First-principles data

[r2SCAN+rVV10] unsupported (-101) nanosheet comprising 8 cationic layers of m-Hf₀.₅Zr₀.₅O₂ (P21/c), Hf and Zr in alternate planes, with 5 H2O taken up on each face per 35 Å² cell (remark: not checked against measurements): average bond length in cation layer 1 from the surface (averaged over both surfaces) = 2.141 angstrom, average bond length in cation layer 2 from the surface (averaged over both surfaces) = 2.138 angstrom, average bond length in cation layer 3 from the surface (averaged over both surfaces) = 2.135 angstrom, average bond length in cation layer 4 from the surface (averaged over both surfaces) = 2.134 angstrom
[r2SCAN+rVV10] a free-standing (111) film of 3 cation layers cut from rhombohedral (R3) HfO2, indexed on a 5.1 × 5.1 × 5.1 Å cell, bare, faces named by its polarization as cut (remark: not checked against measurements; the film left that phase as it relaxed, and what it became depends on the search): ⟨d_bond⟩ in cation layer 1 from the P+ face = 2.165 angstrom, ⟨d_bond⟩ in cation layer 2 from the P+ face = 2.159 angstrom, ⟨d_bond⟩ in cation layer 3 from the P+ face = 2.165 angstrom